Compound & System & Theory & Remark & Result \\
\hline
CH$_{2}$CCHCCH adsorbed on the (100) facet of RuAl with Al as the terminating layer & - & RPBE//rev-vdW-DF2 & the same calculation in rev-vdW-DF2 missed its lab check & surface binding energy of the adsorbate, E$_{b}$ (negative if bound) -1.78 eV; E$_{f}$ (vs. CH$_{4}$(g), H$_{2}$(g)) 7.87 eV \\
Mo(110), with half a layer of O in threefold hollows (2×1) & Si atom (bonded to 4 H) of intact adsorbed SiH4, coverage 0.89 per nm² & r2SCAN ΔSCF on r2SCAN+rVV10 geometries & not checked against measurements; at best metastable, as a reacted form is lower & Si 2p3/2 CLS relative to Si coordinated to 4 H in an isolated SiH$_{4}$ molecule, with the pre-adsorption surface work function added -1.57 eV; silicon 2p3/2 chemical shift (initial-state part, relative to silicon bonded to 4 H in SiH$_{4}$ vapour, after adding the work function of the surface without adsorbates) 1.34 eV; Si 2p3/2 binding-energy shift due to final-state effects, relative to silicon bonded to 4 hydrogen atoms in gaseous SiH$_{4}$, after adding the work function of the surface without adsorbates -2.91 eV \\
SiH3(NiPr2) adsorbed on Ge(100)-(2×1), with one Cl on each dimer atom & coverage 0.78 per nm², intact & HSE06-D3//r2SCAN+rVV10 & not checked against measurements; at best metastable, as a reacted form is lower in r2SCAN+rVV10 & adsorption energy, negative when adsorption is favourable -0.46 eV \\
amorphous SiOC (9 at.% C, no H, modeled as Si$_{42}$C$_{10}$O$_{64}$) & reaction Si-C + H2 → Si-H + H-C of one molecule with one Si-C bond, at one 1.89 Å bond picked as typical, with the attacked Si bonded to 2 O and 2 C, and the leaving C to 4 Si at angles of 84°, 103° and 112° to the bond, before the molecule comes & r2SCAN+rVV10 & the glass is a bond-switching model & QTAIM charge of the attacked Si center 3.01 e; Bader charge on the leaving C atom -2.68 e \\
cyclo[CCHCHCHCH] adsorbed on Al/Sc-terminated Al3Sc(111) precovered with 10.3 N per nm² & 1.16 nm² surface supercell & rev-vdW-DF2 & this method missed its lab check on clean surfaces; the surface itself rearranges; may include a further rebuilding of the surface & E$_{f}$ (vs. CH$_{4}$(g), H$_{2}$(g)) 4.10 eV; ΔE$_{ads}$ relative to the clean surface (positive = weaker adsorption) -0.79 eV \\
dissociative attachment process e + BHCl → H + BCl⁻ in the gas phase & - & ωB97M-V//ωB97X-D3(BJ) & not checked against measurements & 0 K thermochemical threshold energy 2.73 eV \\
NbCl$_{5}$ on an otherwise clean Cu(111) surface & adsorbed without dissociation, 1.14/nm² & r2SCAN+rVV10 & this method missed its lab check & adsorption energy, negative when adsorption is favourable -2.19 eV \\
wurtzite AlN & vacancy-hafnium pair (V$_{Al}$–Hf$_{Al}$), ground-state structure at each charge state q & HSE06 & not checked against measurements & charge-state transition level (2-/-) referenced to the VBM 2.46 eV; rate of change with pressure of E$_{T}$ − E$_{V}$ for the (-1/-2) level 3 meV/GPa; pressure coefficient of the energy separation from the (-1/-2) level up to the CBM 40 meV/GPa \\